Calculated properties

| Crystal | Space group | Case | Theory | Remark | Result |
|---|---|---|---|---|---|
| Mg5Zn2O7 | R-3m | -0.75% uniaxial strain along [11-20] | optB88-vdW | - | directional harmonic mean hole mass ⟨1/m_h*⟩⁻¹ 1.412 m_0 |
| ordered Ge₁.₅Si₁.₅N₄ | P6̄ | +3% biaxial strain in the (0001) plane | DFT (PBEsol) | doubtful | directional harmonic mean hole mass ⟨1/m_h*⟩⁻¹ 1.904 m_0; energy difference ΔE with respect to the unstrained lattice 28.63 meV per atom |